Computed values

The (201) surface of Tc2SBr2Cl4 [C2/m] was studied in r2SCAN+rVV10, where its E_vac − E_F equals 6.26 eV.

FrWCl₇ [P1̄] was studied in r²SCAN, where its atomic volume equals 30.1 A^3/atom.

Within r2SCAN+rVV10, Rb₅Li₅CdMn₄Se₁₀ [Cm] is found to have a largest site-resolved magnetic moment of 4.18 μ_B, a net magnetization of 0.00 T and an E(lowest non-FM order) − E(FM) of -133 meV per magnetic atom.

Sc₆Zr₂S₉ [P3̄1m] was studied in r2SCAN+rVV10, where its average voltage vs. Li down to 0.05 V equals 0.23 V, its gravimetric Li capacity (0.05 V lower cut-off) equals 651 mAh/g and its relative volume change upon reaction with lithium down to 0.05 V equals 94 %.

Within r²SCAN, a (100)-oriented Na₂Mg₃Pb₂ surface [P4₂/mcm] is found to have an E_vac − E_F of 3.00 eV.

a (112)-oriented ZrNbSi surface [Pnma] was studied in r²SCAN, where its E_vac − E_F equals 3.94 eV.

Within r²SCAN, TiFe₂ [I4/mmm] is found to have a shear modulus of 42 GPa and a modulus of elasticity in tension of 114 GPa.

Within r2SCAN+U, CuMgO₂ [C2/m] is found to have a bulk modulus K of 153 GPa.